First-principles data

Calculations on the N vacancy next to a Zn substitutional on Ga (V_N–Zn_Ga) in wurtzite gallium(III) nitride (charge +1, spin 1/2, about Cs symmetry, nucleus: Ga with 3 N at 1.89 Å, 3.51 Å from the atom with the most spin) with DD-PBE0 on HSE06 geometries (remark: this charge is never the stable one; the isotropic part lacks core polarization) yield a gallium-69 contact hyperfine constant of 26.8 MHz and a ⁶⁹Ga anisotropic hyperfine parameter b (A∥ = a + 2b) of 24.6 MHz.
With hybrid DFT (HSE06), we obtain for F on O's site next to Zn on Ga's site in β-Ga2O3 [C2/m] (charge +1, spin 1/2, on the Ga site with 4 O at a mean 1.84 Å and the O site with 3 Ga at a mean 1.91 Å, about C1 symmetry, nucleus: Ga with 4 O at 1.82 to 1.90 Å, 1.9 Å from the atom with the most spin) (remark: the isotropic part lacks core polarization) a gallium-69 contact hyperfine constant of -60.7 MHz and a ⁶⁹Ga anisotropic hyperfine parameter b (A∥ = a + 2b) of -0.96 MHz.